Simulation summary

When AgAl₆NiRh₄ (C2/m) is calculated with DFT-r2SCAN, the mean bond length between the Ag site and its 14 nearest neighbours is 2.785 angstrom.